{"formula": "zinc-blende GaAs", "sg": "F-43m", "case": "O on As's site next to a vacancy of Ga, charge -1, spin 1/2, about Cs symmetry, nucleus: As with 3 Ga at 2.43 to 2.47 Å, with the most spin, mean of 2 alike", "xc": "hybrid DFT (HSE06)", "remark": "the isotropic part lacks core polarization; in a test radical the isotropic part was over 25% off the all-electron value", "isotropic hyperfine coupling to arsenic-75 [MHz]": 415, "⁷⁵As dipolar hyperfine coupling A_dip (A∥ = A_iso + 2A_dip) [MHz]": 91.3}
{"formula": "c-silicon", "case": "interstitial F atom adjacent to As at a substitutional site, charge +1, spin 1/2, about Cs symmetry, nucleus: As with 4 Si at 2.39 to 2.42 Å, part of the defect, 2.4 Å from the atom with the most spin", "xc": "DD-PBE0 on HSE06 geometries", "remark": "this charge is never the stable one; probably depends on the cell's size; the isotropic part lacks core polarization", "isotropic hyperfine coupling to arsenic-75 [MHz]": 456, "⁷⁵As dipolar hyperfine coupling A_dip (A∥ = A_iso + 2A_dip) [MHz]": 6.74}